Simulation summary

At the r2SCAN+rVV10 level, C5H7N2O3PZn [P21/c] shows an elastic constant (C46) of -2.8 GPa.
At the r2SCAN meta-GGA level, monoclinic ZrO2 shows an elastic constant (C46) of -9.9 GPa.
According to r2SCAN+rVV10, BiInTe [Pnma] has an elastic constant (C44) of 21.8 GPa, an elastic constant (C55) of 18.9 GPa and an elastic constant (C66) of 20.9 GPa.
According to r2SCAN meta-GGA, Ti2FeNiBi2 [I-42d] has an elastic constant (C11) of 190 GPa, an elastic constant (C12) of 47.6 GPa, an elastic constant (C13) of 47.3 GPa, an elastic constant (C33) of 191 GPa, an elastic constant (C44) of 49.7 GPa and an elastic constant (C66) of 45.5 GPa.
At the r2SCAN meta-GGA level, CaPdGa2 [Cmcm] shows an elastic constant (C11) of 146 GPa, an elastic constant (C12) of 57.6 GPa, an elastic constant (C13) of 76.8 GPa, an elastic constant (C22) of 88.4 GPa, an elastic constant (C23) of 32.0 GPa and an elastic constant (C33) of 97.2 GPa.
According to r2SCAN+U, FeAlO(PO4) [P2_1/c] has an elastic constant (C11) of 161 GPa, an elastic constant (C12) of 60.2 GPa, an elastic constant (C13) of 76.6 GPa, an elastic constant (C22) of 148 GPa, an elastic constant (C23) of 52.0 GPa and an elastic constant (C33) of 138 GPa.
According to r2SCAN meta-GGA, Cu2Ag3Au3 [Immm] has an elastic constant (C44) of 50.5 GPa, an elastic constant (C55) of 50.1 GPa and an elastic constant (C66) of 35.8 GPa.
According to r2SCAN+rVV10, BaGaSbS4 [P2_1/m] has an elastic constant (C11) of 21.4 GPa, an elastic constant (C12) of 7.9 GPa, an elastic constant (C13) of 24.0 GPa, an elastic constant (C22) of 80.0 GPa, an elastic constant (C23) of 11.2 GPa and an elastic constant (C33) of 51.0 GPa.
According to r2SCAN+rVV10, RbKSbF5 [Cmcm] has an elastic constant (C44) of 11.3 GPa, an elastic constant (C55) of 28.1 GPa and an elastic constant (C66) of 12.6 GPa.
At the r2SCAN meta-GGA level, Ni2MnSe4 [C2/m] shows an elastic constant (C11) of 86.7 GPa, an elastic constant (C12) of 44.7 GPa, an elastic constant (C13) of 40.0 GPa, an elastic constant (C22) of 130 GPa, an elastic constant (C23) of 48.4 GPa and an elastic constant (C33) of 124 GPa.
According to r2SCAN meta-GGA, Sc4CS [Imma] has an elastic constant (C44) of 60.3 GPa, an elastic constant (C55) of 59.0 GPa and an elastic constant (C66) of 29.8 GPa.
According to r2SCAN meta-GGA, Ti3Ta2C4 [C2/m] has an elastic constant (C11) of 417 GPa, an elastic constant (C12) of 117 GPa, an elastic constant (C13) of 150 GPa, an elastic constant (C22) of 464 GPa, an elastic constant (C23) of 109 GPa and an elastic constant (C33) of 495 GPa.
At the r2SCAN meta-GGA level, Cs2MgH4 [Pnma] shows an elastic constant (C11) of 26.4 GPa, an elastic constant (C12) of 7.1 GPa, an elastic constant (C13) of 7.9 GPa, an elastic constant (C22) of 23.5 GPa, an elastic constant (C23) of 6.1 GPa and an elastic constant (C33) of 22.4 GPa.
According to r2SCAN meta-GGA, FeNiPd4 [Cmmm] has an elastic constant (C44) of 102 GPa, an elastic constant (C55) of 87.2 GPa and an elastic constant (C66) of 98.7 GPa.
At the r2SCAN+rVV10 level, AlTaS4 [P2/m] shows an elastic constant (C44) of 6.8 GPa, an elastic constant (C55) of 4.4 GPa, an elastic constant (C66) of 50.2 GPa, an elastic constant (C15) of 1.8 GPa, an elastic constant (C25) of -1.0 GPa and an elastic constant (C35) of -0.1 GPa.
According to r2SCAN+U, paramontroseite VO2 [Pnma] has an elastic constant (C44) of 60.0 GPa, an elastic constant (C55) of 54.1 GPa and an elastic constant (C66) of 139 GPa.
According to r2SCAN+rVV10, Ba2CaSb2 [Ibam] has an elastic constant (C11) of 35.9 GPa, an elastic constant (C12) of 29.6 GPa, an elastic constant (C13) of 19.6 GPa, an elastic constant (C22) of 59.6 GPa, an elastic constant (C23) of 13.1 GPa and an elastic constant (C33) of 53.1 GPa.
At the r2SCAN meta-GGA level, Cr3NiAs4 [P2/m] shows an elastic constant (C11) of 159 GPa, an elastic constant (C12) of 67.2 GPa, an elastic constant (C13) of 75.1 GPa, an elastic constant (C22) of 181 GPa, an elastic constant (C23) of 77.9 GPa and an elastic constant (C33) of 180 GPa.
At the r2SCAN+U level, BiCoO(AsO4) [P-1] shows an elastic constant (C45) of 24.5 GPa, an elastic constant (C46) of 0.4 GPa and an elastic constant (C56) of 5.0 GPa.
According to r2SCAN+rVV10, Y2SnSe4 [C2/m] has an elastic constant (C11) of 58.1 GPa, an elastic constant (C12) of 31.4 GPa, an elastic constant (C13) of 31.7 GPa, an elastic constant (C22) of 89.6 GPa, an elastic constant (C23) of 31.2 GPa and an elastic constant (C33) of 85.4 GPa.
At the r2SCAN meta-GGA level, Ti2Nb3Pd [P-1] shows an elastic constant (C24) of -0.9 GPa, an elastic constant (C25) of 1.9 GPa, an elastic constant (C26) of 4.8 GPa, an elastic constant (C34) of 0.7 GPa, an elastic constant (C35) of -0.3 GPa and an elastic constant (C36) of -4.5 GPa.
At the r2SCAN+rVV10 level, Ba2TiSe4 [P2_1/m] shows an elastic constant (C44) of 16.8 GPa, an elastic constant (C55) of 22.3 GPa, an elastic constant (C66) of 9.9 GPa, an elastic constant (C15) of -15.3 GPa, an elastic constant (C25) of -1.4 GPa and an elastic constant (C35) of 4.8 GPa.
At the r2SCAN meta-GGA level, Cu3(AsF6)F6 [Im-3m] shows an elastic constant (C11) of 184 GPa, an elastic constant (C12) of 43.8 GPa and an elastic constant (C44) of 19.7 GPa.
At the r2SCAN+U level, vanadomalayaite (CaVSiO5) shows an elastic constant (C46) of 24.3 GPa.
At the r2SCAN meta-GGA level, TaV4Mn5 [P4/mmm] shows an elastic constant (C11) of 226 GPa, an elastic constant (C12) of 38.7 GPa, an elastic constant (C13) of 70.1 GPa, an elastic constant (C33) of 151 GPa, an elastic constant (C44) of 86.9 GPa and an elastic constant (C66) of 74.0 GPa.
At the r2SCAN meta-GGA level, CaMoO3(SeO3) [P-1] shows an elastic constant (C44) of 31.5 GPa, an elastic constant (C55) of 31.5 GPa, an elastic constant (C66) of 42.6 GPa, an elastic constant (C14) of 1.0 GPa, an elastic constant (C15) of 5.0 GPa and an elastic constant (C16) of -4.6 GPa.
According to r2SCAN meta-GGA, FePd6Cu2 [Fmmm] has an elastic constant (C44) of 96.4 GPa, an elastic constant (C55) of 72.6 GPa and an elastic constant (C66) of 93.8 GPa.
According to r2SCAN meta-GGA, Mg5Rh6Si [Cmmm] has an elastic constant (C11) of 250 GPa, an elastic constant (C12) of 84.8 GPa, an elastic constant (C13) of 92.6 GPa, an elastic constant (C22) of 252 GPa, an elastic constant (C23) of 95.1 GPa and an elastic constant (C33) of 232 GPa.
At the r2SCAN meta-GGA level, Sc6CoRh2 [Fmmm] shows an elastic constant (C44) of 46.9 GPa, an elastic constant (C55) of 63.2 GPa and an elastic constant (C66) of 47.1 GPa.
According to r2SCAN+U, Ca2HfVO6 [C2/m] has an elastic constant (C46) of -7.3 GPa.
At the r2SCAN meta-GGA level, ZrNbAg [P4/nmm] shows an elastic constant (C11) of 189 GPa, an elastic constant (C12) of 98.3 GPa, an elastic constant (C13) of 104 GPa, an elastic constant (C33) of 176 GPa, an elastic constant (C44) of 44.2 GPa and an elastic constant (C66) of 53.0 GPa.
According to r2SCAN+rVV10, La6P3TeSe2 [C2/m] has an elastic constant (C44) of 74.4 GPa, an elastic constant (C55) of 34.8 GPa, an elastic constant (C66) of 29.2 GPa, an elastic constant (C15) of 21.5 GPa, an elastic constant (C25) of -11.8 GPa and an elastic constant (C35) of -9.3 GPa.